Simulation summary

Task: estimate the PBE+D3(BJ) result for PbGeCS in P3m1.
Answer: lattice constant a 3.396 Å, lattice constant c 8.026 Å, density 6.709 g/cm³, mean distance to the nearest neighbour 2.296 Å, shortest distance from Pb to its first shell of neighbours 2.643 Å and longest distance from Pb to its first shell of neighbours 2.643 Å